First-principles data

According to r2SCAN+rVV10, C10H12AgF3N2O2 in P-1 has a bulk modulus B of 20 GPa. According to r2SCAN, Sc4PtAg in F-43m has a shear modulus μ of 28.3 GPa, a Young's modulus of 76.4 GPa, a Poisson's ratio of 0.35, a mass density of 6.37 g/cc, a bulk modulus B of 85.1 GPa and a universal elastic anisotropy index of 0.18.